Simulation summary

tungsten in place of an copper atom in amorphous Cu<sub>50</sub>Zr<sub>50</sub>, mean over sites | RPBE on r2SCAN geometries (remark: not checked against measurements; a learned potential made the glass; some hops differ from the host atom's; only 1 site gave a value; sites were chosen for an easy hop of the host's atom) | attractive interaction energy with a neighbouring Cu vacancy (negative if repulsive): 0.15 eV
vanadium in place of an copper atom in amorphous Cu<sub>50</sub>Zr<sub>50</sub>, mean over sites | RPBE on r2SCAN geometries (remark: not checked against measurements; a learned potential made the glass; only 1 site gave a value; sites were chosen for an easy hop of the host's atom) | attractive interaction energy with a neighbouring Cu vacancy (negative if repulsive): 0.01 eV | vacancy-mediated migration barrier into an adjacent Cu vacancy: 0.13 eV